First-principles data

Calculations on a (103) slab of ZnV$_{4}$ (No. 139) with DFT-r2SCAN yield a vacuum work function of 3.91 eV.
Calculations on the (123) surface of Ti6AuGa5 (Immm) with DFT-r2SCAN yield a vacuum work function of 4.34 eV.
Calculations on a (11$\bar{2}$) slab of Pd$_{3}$CaP$_{2}$ (No. 12) with DFT-r2SCAN yield a vacuum work function of 4.12 eV.
With DFT-r2SCAN, we obtain for a (110) slab of L10-ordered IrMn a vacuum work function of 4.77 eV.
With DFT-r2SCAN, we obtain for a (111) slab of MnVB$_{3}$ (No. 63) a vacuum work function of 4.71 eV.
With r2SCAN+rVV10, we obtain for a (210) slab of PdCaSb (No. 62) a vacuum work function of 4.10 eV.
With r2SCAN+rVV10, we obtain for a (100) slab of B1 yttrium monoarsenide a vacuum work function of 4.01 eV.
With DFT-r2SCAN, we obtain for the (221) surface of Co5Ir3 (C2/c) a vacuum work function of 4.98 eV.
With DFT-r2SCAN, we obtain for the (001) surface of Hf5ZrC4 (C2/m) a vacuum work function of 3.26 eV.
Calculations on a (100) slab of ZnCo$_{2}$Zr$_{2}$ (No. 127) with DFT-r2SCAN yield a vacuum work function of 4.08 eV.
With DFT-r2SCAN, we obtain for a (132) slab of Mo$_{2}$W$_{2}$V$_{7}$ (No. 12) a vacuum work function of 4.01 eV.
Calculations on a (031) slab of Fe3C-type Pt$_{3}$Si with DFT-r2SCAN yield a vacuum work function of 5.31 eV.
Calculations on a (012) slab of NiZr$_{2}$P (No. 11) (spin-unpolarized) with DFT-r2SCAN yield a vacuum work function of 3.69 eV.
With DFT-r2SCAN, we obtain for a (111) slab of Fe$_{5}$B$_{6}$ (No. 65) a vacuum work function of 5.01 eV.
With DFT-r2SCAN, we obtain for a (111) slab of face-centered cubic nickel a vacuum work function of 4.89 eV. In the lab, it shows a work function of 5.24 eV (single crystal, (111) face, recommended from several methods).
Calculations on a (011) slab of SnNi$_{2}$Lu$_{6}$ (No. 71) (spin-unpolarized) with DFT-PBEsol yield a vacuum work function of 3.44 eV.
Calculations on the (102) surface of Co2Al (P4/mmm) with DFT-r2SCAN yield a vacuum work function of 4.51 eV.
Calculations on the (031) surface of Y3Au (Pnma) with DFT-r2SCAN yield a vacuum work function of 3.41 eV.
Calculations on a (10$\bar{1}$) slab of Sn$_{5}$Se$_{6}$ (No. 12) with DFT-r2SCAN yield a vacuum work function of 4.66 eV.
Calculations on the (100) surface of EuGa4 (I4/mmm) with DFT-r2SCAN yield a vacuum work function of 3.93 eV.
Calculations on a (101) slab of NiFe$_{4}$ (No. 87) with DFT-r2SCAN yield a vacuum work function of 3.93 eV.
With DFT-r2SCAN, we obtain for a (100) slab of Co$_{4}$Zr$_{4}$Si$_{7}$ (No. 139) (spin-unpolarized) a vacuum work function of 4.58 eV.
Calculations on the (001) surface of Rb3Ga2As2 (Immm) with DFT-r2SCAN yield a vacuum work function of 1.24 eV.
With DFT-r2SCAN, we obtain for a (114) slab of AlCo$_{4}$Mn$_{3}$ (No. 139) a vacuum work function of 4.52 eV.
With DFT-r2SCAN, we obtain for a (101) slab of Ti$_{6}$Ge$_{5}$ (No. 72) a vacuum work function of 4.09 eV.
With DFT-r2SCAN, we obtain for a (100) slab of Cu$_{3}$Ir (No. 62) a vacuum work function of 4.92 eV.
Calculations on a (210) slab of C15 Ni$_{2}$Sc (spin-unpolarized) with DFT-r2SCAN yield a vacuum work function of 3.83 eV.
Calculations on the (120) surface of MoMnAs2 (Pmn21) with DFT-r2SCAN yield a vacuum work function of 4.63 eV.
With DFT-r2SCAN, we obtain for a (112) slab of CuHf$_{4}$Si$_{4}$ (No. 12) a vacuum work function of 4.24 eV.
Calculations on a (130) slab of Hg$_{2}$PdEu (No. 63) with r2SCAN+rVV10 yield a vacuum work function of 3.64 eV.
Calculations on the (10-12) surface of ZrNbGa (P63/mmc) with DFT-r2SCAN yield a vacuum work function of 4.01 eV.
With DFT-r2SCAN, we obtain for a (01$\bar{1}$5) slab of GaFe$_{6}$ (No. 166) a vacuum work function of 3.84 eV.